DFT results

formula & symmetry & theory & bulk modulus B [GPa] \\
\hline
SrPd6Sb4 & P-6m2, no. 187 & r2SCAN & 112 \\